Computed values

| Crystal | Symmetry | Case | Theory | r2SCAN rms vibrational amplitude of Cu per Cartesian direction at 298 K [Å] |
|---|---|---|---|---|
| tetragonal Nb2CuSi2 | P4/mbm | element: Cu | r2SCAN, harmonic | 0.084 |
| orthorhombic Cu2Te3 | Pmma | element: Cu | r2SCAN, harmonic | 0.148 |